Pb2CdSnTe4 in P4mm, P4mm order with 29% unlike pairs; LDA (remark: doubtful); DOS within ~0.4 eV of E_F: 0.225 states/eV per atom